Calculated properties

InTlK2Br6 (space group R3, #146) by r²SCAN+rVV10 -> average K Bader charge 0.86 e, average Tl Bader charge 0.69 e, average In Bader charge 1.53 e, average Br Bader charge -0.66 e